According to HSE06, SrZn2CdGa [I4mm, No. 107] (remark: doubtful: it includes the strain energy of another functional's geometry) has a formation energy of -0.3 eV/atom.
According to r2SCAN-L, Hf2NiAu [P4mm] (on the lattice of Ti2NiAu) has a calculated band gap of 0.0 eV.